diamond cubic silicon, Au-Ga pair (Au_Si–Ga_Si), charge +1, spin 1/2, about Cs symmetry, nucleus: Au with 3 Si at 2.42 to 2.44 Å and 1 Ga at 2.64 Å, part of the defect, 2.42 Å from the atom with the most spin by PBEsol on HSE06 geometries (remark: transition-metal guests' couplings missed their lab check) -> ¹⁹⁷Au isotropic hyperfine coupling constant -14.0 MHz, ¹⁹⁷Au anisotropic hyperfine coupling b (A_∥ = a + 2b) 12.6 MHz
4H-silicon carbide in P6_3mc, No. 186, Au at the Si position (Au_Si), 4H polytype, charge -1, spin 1, on the hexagonal site of Si, about Cs symmetry, nucleus: Au with 4 C at 2.13 to 2.14 Å, part of the defect and with the most spin by r2SCAN on HSE06 geometries (remark: transition-metal guests' couplings missed their lab check; the ground state is unsure; the orbital term is left out, and may be large) -> ¹⁹⁷Au isotropic hyperfine coupling constant -61.7 MHz, ¹⁹⁷Au anisotropic hyperfine coupling b (A_∥ = a + 2b) -10.9 MHz